Simulation summary

HSE gives the (100) tetragonal GaScY surface in P4/nmm (12.7 Å thin film) a DOS near EF (about ±0.2 eV) of 0.856 states/eV per atom.

r²SCAN predicts that the (110) tetragonal MnV2Ti2 surface in I4/mmm (6.4 Å thin film) (remark: doubtful) has a DOS near EF (about ±0.2 eV) of 1.063 states/eV per atom, a near-EF spin polarization of -24.94 % and a maximum spin magnetic moment on a single atom of 3.285 μB.

HISS predicts that orthorhombic NiErC2 in Amm2 has a DOS near EF (about ±0.2 eV) of 0.156 states/eV per atom, a near-EF spin polarization of 2.07 % and a maximum spin magnetic moment on a single atom of 3.001 μB.

TM gives a (001) film of Ra2AuO3 (about 13 Å thick (on the ordered crystal's own axes), with Sr for the outermost Ra) a DOS near EF (about ±0.2 eV) of 0.073 states/eV per atom.